DFT results

Task: estimate the DFT (r2SCAN) result for Y$_3$Pt$_4$Si$_4$(411) (space group No. 71).
Answer: vacuum work function 3.79 eV

Task: estimate the r²SCAN+rVV10 result for skutterudite RhSb$_3$(100).
Answer: vacuum work function 4.67 eV

Task: estimate the DFT (r2SCAN) result for FeSbTe(010) (space group No. 14).
Answer: vacuum work function 4.61 eV

Task: estimate the DFT (r2SCAN) result for Y$_3$Ni$_2$Ga$_9$(001) (space group No. 71) (no spin).
Answer: vacuum work function 3.59 eV

Task: estimate the r²SCAN+rVV10 result for the (112) surface of YRe2SiC (space group Cmcm).
Answer: vacuum work function 4.27 eV

Task: estimate the DFT (r2SCAN) result for FeSi$_{26}$C$_{27}$(110) (space group No. 216).
Answer: vacuum work function 5.26 eV

Q: What does DFT (r2SCAN) give for EuAu$_2$Hg(310) (space group No. 63)?
A: The vacuum work function is 4.31 eV.

Q: What does r²SCAN+rVV10 give for the (10-11) surface of alpha-Zr (space group P63/mmc)?
A: The vacuum work function is 3.92 eV.
As measured, Zr (P63/mmc) has a work function of 4.05 eV (thermionic).

Task: estimate the DFT (r2SCAN) result for the (100) surface of Y3NiRh (space group P21/m) (no spin).
Answer: vacuum work function 3.10 eV

Task: estimate the DFT (r2SCAN) result for Sr$_3$Cu$_4$Ge$_4$(013) (space group No. 71).
Answer: vacuum work function 2.99 eV

Task: estimate the DFT (r2SCAN) result for TiNbOs(131) (space group No. 63).
Answer: vacuum work function 4.50 eV

Task: estimate the DFT (r2SCAN) result for o-Ni$_4$B$_3$(311) (no spin).
Answer: vacuum work function 5.02 eV

Task: estimate the DFT (r2SCAN) result for Ti$_4$SnC$_3$(10$\bar{1}$0) (space group No. 194).
Answer: vacuum work function 3.90 eV

Task: estimate the DFT (r2SCAN) result for Dy$_2$Au$_3$Ga$_5$(101) (space group No. 72).
Answer: vacuum work function 4.07 eV

Task: estimate the DFT (r2SCAN) result for AuTa$_{11}$N$_{12}$(01$\bar{1}$2) (space group No. 155).
Answer: vacuum work function 4.23 eV

Q: What does r²SCAN+rVV10 give for Y$_3$MgO(221) (space group No. 221)?
A: The vacuum work function is 3.41 eV.

Task: estimate the DFT (r2SCAN) result for Zr$_4$AlN$_2$(20$\bar{2}$1) (space group No. 194).
Answer: vacuum work function 3.62 eV

Q: What does DFT (r2SCAN) give for HfTa$_2$N$_4$(130) (space group No. 63)?
A: The vacuum work function is 2.90 eV.

Task: estimate the DFT (r2SCAN) result for Sc$_3$AlC$_4$(100) (space group No. 71).
Answer: vacuum work function 3.71 eV

Task: estimate the DFT (r2SCAN) result for CuAl2-type Ta$_2$Ni(001) (no spin).
Answer: vacuum work function 4.33 eV

Task: estimate the r²SCAN+rVV10 result for α-Nb$_2$C(100) (space group No. 62).
Answer: vacuum work function 3.49 eV

Task: estimate the r²SCAN+rVV10 result for ZrTi$_2$Ge(120) (space group No. 86).
Answer: vacuum work function 3.56 eV

Task: estimate the r²SCAN+rVV10 result for Pd$_3$Te$_8$(01$\bar{1}$2) (space group No. 148).
Answer: vacuum work function 4.77 eV

Q: What does DFT (r2SCAN) give for Mn$_5$Co$_6$Ge(11$\bar{2}$0) (space group No. 164)?
A: The vacuum work function is 4.39 eV.